Computed values

Within DFT (LDA), Ga₃Pb (Pm-3m) (remark: doubtful) is found to have a DOS near EF (about ±0.2 eV) of 0.347 states/eV per atom and an average electron speed at the Fermi level of 12.84 10⁵ m/s.

Within DFT-PBE, Li₂PdIn (F-43m) is found to have a DOS near EF (about ±0.2 eV) of 0.365 states/eV per atom and an average electron speed at the Fermi level of 9.006 10⁵ m/s.